DFT results

monoclinic ZrO2 in P21/c, #14, interstitial carbon (C_i), charge +1, spin 1/2, about C1 symmetry, nucleus: O with 4 Zr at 2.10 to 2.26 Å, 2.57 Å from the atom with the most spin; HSE06 (remark: this charge is never the stable one); integrated p spin density inside the atomic PAW sphere: 0.012 electrons